Computed values

Re adatom on freestanding N-doped divacancy graphene with 4 N atoms substituted at the vacancy edge by r2SCAN+rVV10 (remark: this method missed its lab check) → adsorption energy at the most stable site relative to bulk Re, negative if more stable than the bulk 0.80 eV, formation energy of the pass-through transition state, referenced to bulk Re 0.85 eV, energy at the most stable site relative to an adatom on the pristine sheet -7.00 eV, relative energy of the pass-through transition state (zero: adatom on pristine sheet) -6.95 eV